DFT results

A gain peak (mostly the O-H stretch of weakly hydrogen-bonded OH bonded to Hf and Si) in the infrared difference spectrum (after less before, reacting groups only, field normal to the surface, 20 cm-1 line width) of the step Ta-O-H* + HfCl4 → Ta-O-HfCl3* + HCl (earlier: TaCl5 binds at O-H and loses Cl as HCl, then H2O replaces the grafted group's Cl with OH, releasing HCl (four times)) on alpha-cristobalite SiO<sub>2</sub> (101) surface carrying 4.9 × 10¹⁴ single silanols/cm² (cell area 1.6 nm²) was studied in r²SCAN+rVV10 (remark: not checked against measurements; the product may have lower forms), where its ΔI<sub>IR</sub> gained per cell (equal-height single line) equals 62 km/mol.